compound & case & theory & remark & result \\
\hline
bare (10-10) surface of AlN & etch step *AlCl + HCl(g) → *AlCl-Cl + H (on 1 N) (HCl splitting its H-Cl bond; once the site has reacted with 1 HCl), simulation box with 0.93 nm² in-plane area & HSE06-D3(BJ)//r2SCAN+rVV10 & not checked against measurements; a barrierless path may exist; a higher saddle may lie on the way; other bonds change too; the product isn't quite the equation's; the saddle covers only a later part of the step; the saddle covers only part of the step & reverse barrier 0.06 eV \\
α-cristobalite SiO2(101) with 4.9 single silanols per nm² & reaction O-Hf(NEt2)3* + H2O + H2O → O-Hf(NEt2)2(OH)* + HNEt2 + H2O (co-reactant's ligand exchange; following O-H* + Hf(NEt2)4 → O-Hf(NEt2)3* + HNEt2; the grafted Hf is bonded to one O and one OH of the surface), 1.63 nm² cell & r2SCAN+rVV10 & this method missed its lab check on barriers; a barrierless path may exist; a higher saddle may lie on the way; a lower path may exist; other bonds change too & reverse barrier (from the adsorbed products) 1.32 eV; overall barrier (largest rise from any state to a later one, desorption included) 0.69 eV \\
a Si dangling bond (backed by three C) near the interface of SiO2 on the polar faces of 4H-SiC & 0.8 Å into the 4H-SiC from interface 1, the Si face, (0001), of 4H-SiC against SiO2, total charge 0, reaction: Si• + HCl → Si-Cl + H & RPBE & one path at one site in one model; the released atom ends up bonded, not free; not checked against measurements & reverse barrier 2.07 eV \\
Si(111) with one H on each top Si atom & etch step (*Si)SiCl3 + HF(g) + H2O(g) → *SiH + H2O(g) + SiCl3F(g) (HF breaking the last Si-Si back bond, with H2O as the proton's relay), periodic surface cell, 1.15 nm² in area & r2SCAN+rVV10 & this method missed its lab check on barriers; a higher saddle may lie on the way; the saddle covers only a later part of the step; the saddle covers only part of the step & reverse barrier (from the adsorbed products) 2.53 eV \\
Cl-covered Ge(110) & reaction GeH4(g) + Cl* → GeH3* + HCl(g) (exchange with a surface group; the two bonds swap partners) at a surface Ge atom, 1.36 nm² cell & rev-vdW-DF2//r2SCAN+rVV10 & not checked against measurements; a state may be no true minimum; includes the strain of a crowded layer & reverse barrier (from the adsorbed products) 0.14 eV \\
host O atom near the interface of a-HfO$_{2}$ on a-In$_{3}$GaZn$_{2}$O$_{8}$ & 2.0 Å into the amorphous HfO2 from interface 1, total charge +1, reaction: O-H → H on another O, sought towards the channel's middle & HISS & one path at one site in one model; a higher saddle may be missing; more than one step, with one saddle converged; the end differs between HSE06 and r2SCAN; not checked against measurements & reverse barrier 0.74 eV \\
Si$_{0.5}$Ge$_{0.5}$(100)-(2×1) with its dimer atoms each bearing one H & etch step (*Ge)2(*GeH)SiF + HF(g) + H2O(g) → (*Ge)2SiF2 + *GeH2 + H2O(g) (HF breaking the Si-Ge dimer bond, with H2O as the proton's relay), initial bond lengths at one Si site: Si–F 1.61 Å, Si–Ge 2.38, 2.39, 2.45 Å, cell area 1.22 nm² & rev-vdW-DF2//r2SCAN+rVV10 & r2SCAN+rVV10 missed its lab check on barriers; a higher saddle may lie on the way; a lower path may exist; one random arrangement of the alloy; the saddle covers only a later part of the step; the saddle covers only part of the step & reverse barrier (from the adsorbed products) 1.53 eV \\
bare β-Si3N4(0001) & reaction Hf(NMe2)4 → Hf(NMe2)3* + NMe2* (dissociative adsorption), 1.50 nm² cell & r2SCAN+rVV10 & this method missed its lab check on barriers; a higher saddle may lie on the way; other bonds change too; the saddle may be that of another motion & reverse barrier 0.60 eV \\